compound & symmetry & case & method & result \\
\hline
HfV₂Al₂In₂ & #44 & - & r2SCAN & energy of formation -0.1 eV per atom \\
Cd₂TaAlB₈ & #191 & using the Mg₂TaAlB₈ cell parameters & PBEsol & density of states within about 0.4 eV of the Fermi level 0.163 states/eV per atom \\
TaNi₅ & #189 & - & vdW-DF-cx & volume 11 Å³ per atom \\
Zr₂Ge & #140 & - & PBEsol & bulk modulus 130 GPa \\
TiRu3O8 & Immm & - & PBEsol & energy of formation -1.6 eV per atom \\
Be₃Hg₂ZnS₆ & #156 & - & PET-OMAD-S (machine-learned potential) & shear modulus (Hill average) 35.18 GPa; Young's modulus (Hill average) 91.00 GPa; elastic constant C11 107.1 GPa; elastic constant C12 48.06 GPa; elastic constant C13 44.65 GPa; elastic constant C33 188.8 GPa \\
CoRh₄Al₅ & #83 & - & PBEsol & lowest optical phonon at the zone centre (negative if imaginary) 139.2 cm⁻¹; resistivity from phonons at 300 K (in the basal plane) 5.935 μΩ cm; resistivity from phonons at 300 K (along c) 5.638 μΩ cm; electron-phonon coupling constant λ 0.100; electrons' mean free path at 300 K 47.31 nm \\
Ba2AlAsO6 & Fm-3m & - & HSEsol & calculated smallest direct gap 2.672 eV \\